clean (111) surface of Au, reaction WCl5 → WCl4* + Cl* (dissociative adsorption), surface supercell of 1.16 nm²
functional: rev-vdW-DF2//r2SCAN+rVV10
remark: not checked against measurements
adsorption energy before reaction (negative if bound): -0.80 eV
reaction energy (from the separated reactants to the product): -0.52 eV
reaction energy (from the separated reactants to the product, at the best site found): -0.53 eV

GaN(0001) after 1.0 HF per nm² adsorb on a surface having three Ga–NH<sub>2</sub> and one Ga–NH<sub>3</sub> per four top-layer Ga atoms, reaction HF(g) → HF(surface, split or whole), cell area 1.05 nm²
functional: (RPA+rSE)@PBEsol//r2SCAN+rVV10
remark: not checked against measurements; the polar slab has an unscreened field
mean reaction energy (from zero up to this coverage): -1.64 eV